r²SCAN+rVV10 run on MoNOF7 (Cm, monoclinic) finished: volumetric mass density = 2.97 g/cm³, signed distance to the hull of all other phases (positive above) = 42 meV atom⁻¹, E_coh per atom = 4.01 eV per atom
DFT-r2SCAN run on Be3P2 (P4_2/mcm, tetragonal) finished: volumetric mass density = 2.24 g/cm³, E_coh per atom = 3.92 eV per atom [experiment: Be3P2 (Mn2O3 type, Ia-3): density 2.234 g/cm³]